Calculated properties

- low cristobalite (silica): PBE energy relative to the P6222 structure -9.91 meV/atom